Computed values

a free-standing (010) film of 6 cation layers cut from monoclinic (P21/c) ZrO2, with 1 × (O replaced by 2 F) on each face per 27 Å² cell
functional: r2SCAN+rVV10
remark: not checked against measurements
effective coordination number in cation layer 1 (counted from the surface, mean of both faces): 6.0
effective coordination number in cation layer 2 (counted from the surface, mean of both faces): 6.6
effective coordination number in cation layer 3 (counted from the surface, mean of both faces): 6.7

polar o-phase (Pca21) HfO2 (001) film with 6 layers of metal ions and vacuum on both sides, bulk polarization along c, 1×2 supercell, OH⁻ on the positive termination and H⁺ on the negative one, each at a coverage of 3 per 52 Å² cell
functional: r2SCAN+rVV10
remark: not checked against measurements
effective coordination number in cation layer 1 (counted from the polarization's positive face): 5.8
effective coordination number in cation layer 2 (counted from the polarization's positive face): 6.7
effective coordination number in cation layer 3 (counted from the polarization's positive face): 6.7
effective coordination number in cation layer 4 (counted from the polarization's positive face): 6.7
effective coordination number in cation layer 5 (counted from the polarization's positive face): 6.6
effective coordination number in cation layer 6 (counted from the polarization's positive face): 5.8

a free-standing (100) film of 2 cation layers cut from antipolar orthorhombic (Pbca) Hf0.5Zr0.5O2, indexed on a 10.0 × 5.2 × 5.1 Å cell, Hf and Zr in alternate planes, bare
functional: r2SCAN+rVV10
remark: not checked against measurements
effective coordination number in cation layer 1 (counted from the surface, mean of both faces): 5.3